{"formula": "Mg4Cr4P4BrCl3", "sg": "Imm2, orthorhombic", "xc": "DFT (PBEsol)", "mean separation ⟨d⟩ between chlorine and its 4 closest neighbors [Å]": 2.538}